Simulation summary

[HSE06-D3(BJ)//r2SCAN+rVV10] α-cristobalite SiO2(101) with 4.9 single silanols per nm², reaction O-HfI3* + H → O-HfI2* + HI (ligand's removal by a hydrogen atom; following O-H* + HfI4 → O-HfI3* + HI; the grafted Hf is bonded to one O and one OH of the surface), 1.63 nm² cell (remark: not checked against measurements): adsorption energy before reaction (negative if bound) = 0.01 eV, reaction energy (from the separated reactants to the separated products) = 0.63 eV, reaction energy (from the separated reactants to the adsorbed products, before desorption) = -0.21 eV, desorption energy of the gaseous product = 0.85 eV
[r²SCAN] a-In-Ga-O (cation ratio In:Ga = 1:2), O atom (bonded to 2 In and 1 Ga; 3.72 Å from the defect) at interstitial H (charge +1; as a hydroxyl; nearest metals Ga at 2.5 Å, In at 2.6 Å, In at 2.6 Å, In at 2.9 Å and In at 2.9 Å) (remark: such values missed their lab check; a learned potential made the glass; includes a lasting rearrangement of the glass): quadrupole coupling C_Q of ¹⁷O = 4.17 MHz, field-gradient asymmetry η = 0.66
[HSE06 on r2SCAN geometries (VASP)] indium phosphide in F4̄3m, substitutional Sn on the In site at the (111) intrinsic stacking fault, in the q = +1 charge state (remark: not checked against measurements; uncertain by about 0.005 eV from the potential step across the fault): segregation energy (on the site nearest the fault plane, negative if bound, from the side of the polar fault on which the guest's energy is lower) = 0.017 eV, segregation energy (on the lowest site near the fault, negative if bound, from the side of the polar fault on which the guest's energy is lower) = -0.003 eV
[ωB97M-V//ωB97X-D3(BJ)] the gas-phase dissociation Se(NMe2)⁻ → Se + NMe2⁻ (remark: not checked against measurements): dissociation energy at 0 K = 3.39 eV
[rev-vdW-DF2] atomic H adsorbed on Ni/Si-terminated NiSi(010) (axes b < a < c): shortest bond from adsorbate H to surface Si = 1.51 Å
[r²SCAN] a-In-Zn-O (cation ratio In:Zn = 1:1), O atom (bonded to 2 In and 1 Zn; 3.42 Å from the defect) at interstitial H (charge +1; as a hydroxyl; nearest metals Zn at 2.5 Å, Zn at 2.6 Å, Zn at 2.6 Å, Zn at 2.7 Å and Zn at 2.7 Å) (remark: not checked against measurements; a learned potential made the glass; the structure isn't a minimum in HSE06; includes a lasting rearrangement of the glass; without the cell's charged background, about 0.2 eV higher per unit of positive charge; with the core hole its sign may differ): initial-state O 1s binding-energy shift (relative to its element's mean in the defect-free film) = -0.36 eV, initial-state O 1s binding-energy shift (relative to the same atom without the defect) = 0.04 eV
[PBEsol at r2SCAN's lattice] monoclinic hafnium oxide, Ti replacing Hf adjacent to interstitial N, C1 geometry, q = +1: mean distance from N to 2 O neighbours (for the defect's N) = 1.447 Å
[r2SCAN+rVV10] 180° DW on (213̄0) in wurtzite-type BeO, IDB* model, kink interval 2½ cells, step mechanism: kink motion (remark: not checked against measurements; small changes of the gap are unreliable): computed band gap (of a single domain, on the supercell's k-mesh) = 8.5 eV, computed band gap (with the walls, on the supercell's k-mesh) = 8.4 eV, valence band edge relative to a single domain's = 0.08 eV, conduction band edge relative to a single domain's = -0.02 eV
[a collision-limit estimate on CCSD(T)//PBE0-D3(BJ) with Lindemann falloff] gas-phase reaction Rh(C2H4)2Cp → Rh(C2H4)Cp + C2H4 (remark: not checked against measurements): log10 of an upper bound on the rate constant in s⁻¹ (300 °C, in 100 Pa of N2) = 2.4
[GGA-PBEsol] adsorbed magnesium cluster of 3 atoms on the clean Ti-terminated TiN(111) surface, lowest total energy among the structures sampled, no cluster-surface reaction (remark: the same calculation in r2SCAN+rVV10 missed its lab check; the slab's magnetism may be an artefact): energy per atom relative to the bulk metal = -0.47 eV, binding energy per atom against free atoms (positive if bound) = 2.18 eV
[HISS] amorphous Ga₂O₃ containing an O_i defect, at a site where it relaxes in charge state 0 to a peroxide ion, with O–Ga bonds of 1.93 and 2.05 Å on one O and 1.85 and 2.02 Å on the other (remark: a learned potential made the glass; not checked against measurements, and a related check on crystals missed; one site in one model): transition level below conduction band (0/-2) = 2.22 eV, transition level above valence band (0/-2) = 2.51 eV
[r2SCAN+rVV10] epitaxial Co film lattice-matched in plane to the bare TaC(100) substrate (remark: this method missed its lab check on wetting): binding energy per atom of the first monolayer against free atoms (positive if bound) = 3.78 eV
[transition-state theory on rev-vdW-DF2//r2SCAN+rVV10] bare W(110) surface, reaction SiMe2(nOct)(NMe2) → C12H28NSi* + H* (by C-H scission; SiMe2(nOct)(NMe2) = (dimethylamino)dimethyl(octyl)silane), cell footprint 1.48 nm², gas pressure set to 10 Pa (remark: this method missed its lab check on sticking probabilities; crowded by its periodic images): log10 of the net rate per site in s⁻¹, ignoring competing reactions (150 °C) = 4.2, log10 of the net rate per site in s⁻¹, ignoring competing reactions (250 °C) = 4.2, log10 of the net rate per site in s⁻¹, ignoring competing reactions (350 °C) = 4.2, log10 of the net rate per site in s⁻¹, ignoring competing reactions (450 °C) = 4.1
[ωB97M-V//ωB97X-D3(BJ)] gas-phase dissociation c-C4H3F5⁻ (much stretched) → C4H3F4 (SMILES F[C]1CC(F)C1(F)F) + F⁻, parent molecule: 1,1,2,2,3-pentafluorocyclobutane (remark: not checked against measurements; the ion is at best metastable): dissociation energy at 0 K = 1.36 eV
[r²SCAN] palladium silicide in P6̄2m, freestanding nanowire (growth direction [0001], diameter 0.56 nm), 6 atoms per unit cell, composition Pd₄Si₂ (remark: not checked against measurements; partly reconstructed from the ideal cut): excess energy over the bulk crystal (0 K) = 1.086 eV/atom, excess energy per nominal surface area (0 K) = 1.71 J/m²
[PBE0-D3(BJ)//ωB97X-D3(BJ)] gaseous Ti(C5Me5)⁺, triplet, cation of: (pentamethylcyclopentadienyl)titanium (remark: the singlet is spin-contaminated, so the true gap is probably about twice this): electronic energy of the singlet relative to the triplet = 0.36 eV